Q: What does DFT (PBEsol) give for MnRh2O4 (Fd-3m) (-1.2% biaxial strain in the (001) plane)?
A: The volume is 11.0 Å³ per atom.

Task: estimate the DFT (PBEsol) result for rhombohedral In4Ga3Sb7 (R3m) (R3m order with 29% unlike pairs).
Answer: volume 32.0 Å³ per atom

Q: What does HSE06@PBE give for trigonal ordered MoS0.5Se0.5Te (P3m1)?
A: The calculated smallest direct gap is 1.379 eV.

Task: estimate the DFT (PBE) result for rhombohedral TaWC2 (R-3m) (+2.4% uniaxial strain along [1-100], other dimensions held).
Answer: avg. Fermi velocity v_F 6.952 10⁵ m/s, elastic strain energy 11.04 meV atom⁻¹ and applied uniaxial stress (σ > 0 for tension) 13.15 GPa